crystal & space group & system & functional & remark & elastic constant C44 [GPa] & ν (Hill average) & longitudinal sound velocity vl (polycrystalline) [km/s] & transverse sound velocity vt of the polycrystalline aggregate [km/s] & θD from the mean sound velocity [K] \\
\hline
SrMgSb & I4/mmm, tetragonal & - & PET-MAD-S 1.6 (machine-learned potential) & - & 23.92 & 0.220 & 4.057 & 2.432 & 259.3 \\
GaIn3AlN5 & R3m, rhombohedral & in the ScIn3AlN5 lattice & GGA-PBEsol & - & 55.05 & 0.280 & 5.963 & 3.299 & 451.7 \\
Ta4FeCu3 & P4/mmm & on the lattice of Zr4FeCu3 & SevenNet-0 (machine-learned potential) & doubtful: it relaxed to a cell whose proportions differ from the given one's by over 8% & 53.46 & 0.400 & 3.624 & 1.477 & 193.2 \\
La2TiN2Se2 & I4/mmm, tetragonal & - & PET-OMat-S+D3(BJ) (machine-learned potential) & - & 42.79 & 0.250 & 5.280 & 3.046 & 382.5 \\